Computed values

Formula; System; Functional; Remark; Molecular adsorption energy (negative if bound) [eV]
TiN(111), with a full layer of F in the places of the next N; bis(ethylcyclopentadienyl)ruthenium adsorbed, 0.93 nm² cell; rev-vdW-DF2//r2SCAN+rVV10; not checked against measurements; -0.67
a-HfO₂ slab with 6.7 surface OH per nm²; "trimethylindium adsorbed on a full inhibitor layer of (dimethylamino)trimethylsilane (bound by SiMe3(NMe2) + H* → SiC3H9* + C2H7N; 2.5 per nm²), lateral cell area: 1.19 nm²"; optB88-vdW//r2SCAN+rVV10; "not checked against measurements; one patch of a glass that a learned potential made"; -0.65